Simulation summary

gas-phase oxidative addition of SiH₂Cl₂ to RhCl(PF₃) to form RhH(SiHCl₂)Cl(PF₃) / ωB97X-D3(BJ) / r_Si–H (broken bond, product geometry) 2.57 Å / Mayer bond order of the broken Si-H bond in the product 0.06 / product Rh-Si bond length (bond formed by the reaction) 2.24 Å / Mayer bond order (MBO) of the newly formed Rh–Si bond in the product 1.07 / product Rh-H bond length (bond formed by the reaction) 1.51 Å / Mayer bond order (MBO) of the newly formed Rh–H bond in the product 0.91
gas-phase electron-impact dissociative ionization Rh(O)H + e⁻ → H⁺ + RhO + 2e⁻ / PBE0-D3(BJ)//ωB97X-D3(BJ) (remark: not checked against measurements) / reaction threshold energy from thermochemistry at 0 K 16.08 eV
free-standing (111) slab of polar orthorhombic (Pca21) HfO<sub>2</sub> with 2 cation layers, polar axis: c, adsorbates: none / r2SCAN+rVV10 (remark: this method missed its lab check) / (d_1,2 − d<sub>bulk</sub>)/d<sub>bulk</sub> for cation planes numbered from the +P face -0.5 %
interstitial O in amorphous In-Ga oxide (In:Ga = 3:1), at a site where it rests at charge 0 as a peroxide ion, with O bonded to In at 2.11 Å, In at 2.13 Å, and O bonded to In at 2.12 Å, Ga at 2.14 Å / HISS (remark: a learned potential made the glass; not checked against measurements, and a related check on crystals missed; a single hole may be bound too weakly; one site in one model; includes a lasting rearrangement of the glass) / U_eff -1.54 eV
a-InGaO (In:Ga = 1:1), Ga atom (bonded to 4 O at 1.84 to 1.91 Å), no defects, quench #2 / LAK on r2SCAN geometries (remark: such values missed their lab check; a learned potential made the glass) / ⁷¹Ga quadrupole coupling constant (C_Q) 12.5 MHz
gas-phase dissociative electron attachment e⁻ + ZrCl3(OiPr) → ZrCl3⁻ + OiPr / PBE0-D3(BJ)//ωB97X-D3(BJ) (remark: not checked against measurements; a ground state's spin is unsure) / reaction threshold energy from thermochemistry at 0 K 3.67 eV
amorphous Al2O3 with 7.2 OH per nm², surface Al atom (bonded to 5 O, and to Br of the adsorbate; 2.0 Å below the adsorbate-free surface's top heavy atom) beside intact adsorbed HfBr4, coverage 0.90 per nm² / PBEsol ΔSCF on r2SCAN+rVV10 geometries (remark: its lab check passed, but had no case like this; one small patch, and a learned potential made the glass; the surface is metastable, as it has a lower form; its calibration, in a metal, may not carry over; a bond of the surface opens) / BE(Al 2p3/2) relative to E<sub>vac</sub> of the surface prior to adsorption (single-line experimental calibration) 79.40 eV
antipolar orthorhombic (Pbca) Hf0.5Zr0.5O2 with In on 18.8% of the cation sites and compensating vacancies on 4.69% of the O sites, stress-free, one quasi-random Hf13Zr13In6O61 cell / r2SCAN+rVV10 (remark: not checked against measurements) / shortest axis of the pseudocubic unit cell 5.053 Å / middle pseudocubic lattice parameter 5.100 Å / maximum pseudocubic lattice parameter 5.209 Å
a-InGaZnO (In:Ga:Zn = 2:1:2), O atom (neighbours Ga at 1.83 Å (which has 4 O), Ga at 1.95 Å (5 O), In at 2.21 Å (6 O); 3.92 Å from the defect) at an O vacancy (charge 0; the missing O was bonded to 2 In, 1 Ga and 1 Zn; nearest metals Zn at 1.5 Å, In at 1.9 Å, Ga at 2.5 Å, In at 2.6 Å and Zn at 3.1 Å) / r2SCAN with half a core hole (remark: such values missed their lab check; a learned potential made the glass) / O K-edge NEXAFS onset shift referenced to the same atom without the defect -0.31 eV / ΔE<sub>centroid</sub> (O K-edge XAS, relative to the same atom without the defect) 0.04 eV
hydrogen-passivated silicon (001) surface with 2×1 periodicity, reaction H* + H* → H2(g) (recombinative desorption) at facing atoms of two dimer rows (Si-H and Ge-H), periodic surface cell, 2.36 nm² / rev-vdW-DF2//r2SCAN+rVV10 (remark: r2SCAN+rVV10 missed its lab check on barriers; the path was followed in a higher electronic state) / forward reaction barrier, E<sub>a</sub>,fwd 2.03 eV / energy barrier of the reverse surface reaction, from adsorbed products 0.13 eV
polar orthorhombic (Pca21) Hf<sub>0.5</sub>Zr<sub>0.5</sub>O<sub>2</sub> with Ga on 6.25% of the cation sites and compensating vacancies on 1.56% of the O sites, (001) thin film, in-plane biaxial strain -2%, one Hf<sub>15</sub>Zr<sub>15</sub>Ga<sub>2</sub>O<sub>63</sub> quasirandom supercell, homogeneous ferroelectric switching along the polar/spacer layer-exchange path / HSE06 on r2SCAN+rVV10 geometries / computed band gap (at the transition state) 5.18 eV
reaction Rh(MeCp)(chd)* + O* → Rh(chd)* + cyclo[C(CH3)(O)CHCHCHCH]* on Rh(211), chd: 1,3-cyclohexadiene / rev-vdW-DF2 (remark: this method missed its lab check; the barrier may be too low, as DFT didn't follow the whole path; only an estimate, as no saddle converged) / ΔE‡ from the separately adsorbed reactants 1.16 eV
gas-phase reaction SiCl3(CH2CH2CH3) + Si(NH2)3 → SiCl2(CH2CH2CH3) + SiCl(NH2)3, second reactant: a molecular model of a K centre, which is a threefold Si with an unpaired electron; surface modeled: silicon nitride / ωB97X-D3(BJ) / new Si–Cl bond length in the second product 2.07 Å / Si-Cl Mayer BO (bond formed, product 2) 1.10 / Hirshfeld charge on Si in the second product 0.44 e
reaction Al(CH3)* → Al* + CH3* on Al-terminated γ-TiAl(110) / r2SCAN+rVV10//rev-vdW-DF2 (remark: this method puts whole depositions too far uphill; the slab's lower magnetic state isn't used) / energy change of the surface reaction, each species adsorbed on its own 1.29 eV
otherwise pristine 2×1-reconstructed silicon (001) surface, band of the bend of GeH bonded to three Si (2 modes per cell) at the reacting site before the step Cl* + H* → HCl(g) (at neighbouring atoms of two dimers in one row (Ge-Cl and Ge-H)), supercell cross-section 2.4 nm² / r2SCAN+rVV10 (remark: not checked against measurements; this method's intensities are noisy on Si and Ge, and weak ones by twofold or more) / out-of-plane IR intensity per cell 0.0 km/mol
the reaction TiBr3* → TiBr2* + Br* on Si-terminated C54-TiSi2(111) / rev-vdW-DF2 / Ti-Br separation at the saddle point for the dissociating bond 3.10 Å / ν<sub>imag</sub> of the transition state (magnitude, slab frozen) 19 1/cm / q<sub>Bader</sub>(ads) at the TS -0.34 e / change in forward activation energy on including zero-point energy 0.00 eV
GaN(0001), with three Cl for every four top Ga atoms, etch step *GaCl2 + *N + HF(g) + H2O(g) → *GaCl2-F + *N-H + H2O(g) (HF splitting its H-F bond over GaCl2 and N, with H2O as the proton's relay), 1.05 nm^2 surface supercell / r2SCAN+rVV10 (remark: other bonds change too; the polar slab has an unscreened field) / zero-point correction to the co-adsorption energy of both molecules before reaction 0.17 eV
the Σ27 (115)[1-10] symmetric tilt grain boundary in rock-salt HfN / r2SCAN + Landauer transport (remark: this method missed its lab check on pure metals' clean boundaries; may not be converged) / area-specific resistance 2.20 fΩ m² / average reflection probability R 70.8 % / specific Landauer conductance (per unit area) 0.3218 ×10¹⁵ S/m²
Ni/Si-terminated NiSi(111) with adsorbed Si<sub>2</sub>Cl<sub>6</sub> / optB88-vdW//rev-vdW-DF2 (remark: the same calculation in rev-vdW-DF2 missed its lab check on binding energies) / ΔG of adsorption at 200 °C and a pressure of 10 Pa, harmonic adsorbate model 0.60 eV / ΔG of adsorption at 300 °C and a pressure of 10 Pa, harmonic adsorbate model 0.86 eV / ΔG of adsorption at 400 °C and a pressure of 10 Pa, harmonic adsorbate model 1.11 eV
N_O in a-InGaZnO<sub>4</sub>, defect charge 0, two Ga–N bonds of 1.91 and 1.91 Å and one Zn–N bond of 2.07 Å / DFT (r2SCAN) (remark: a learned potential made the glass) / AIM charge q(N) of that atom -1.14 e
gaseous LaCl2(SH), name: dichloro(sulfanyl)lanthanum / r2SCAN-D4//ωB97X-D3(BJ) (remark: not checked against measurements) / ionization energy without geometry relaxation 9.55 eV / adiabatic ionisation potential (AIP) 8.74 eV / EA (vertical) 1.33 eV / EA_ad 1.43 eV / anion VDE 1.50 eV
interstitially incorporated Al in amorphous HfO<sub>2</sub>, q = +1, midgap Fermi level, mean over the most stable site in each supercell / r2SCAN+rVV10 on r2SCAN geometries (remark: not checked against measurements; a learned potential made the glass; charge or spin leaves the guest in some cells; the glass settled further in some cells) / solution energy with bulk aluminum as the reference state -1.16 eV / incorporation energy relative to an isolated Al atom -4.90 eV
CaTiO<sub>3</sub> (perovskite, 8 f.u. cell, 4 La in place of Ca, 4 Ga in place of Ti), single SQS, zero stress, space group P1, pseudocubic axes with a ≤ b ≤ c / r2SCAN+rVV10 (remark: not checked against measurements) / cell length a 3.854 Å / lattice constant b 3.857 Å / c-axis length 3.862 Å / V/Z 57.39 Å3
formation of Ir* and F* from IrF* on the Ir(111) surface with Si preadsorbed at an areal density of 16.5 nm⁻², cell cross-section 1.03 nm^2 / rev-vdW-DF2 (remark: this method puts whole depositions too far uphill; the surface itself rearranges; the layer rearranges into a lower form than its reference; the layer has a lower arrangement that the search missed; the layer is metastable) / energy change of the surface reaction, each species adsorbed on its own -1.53 eV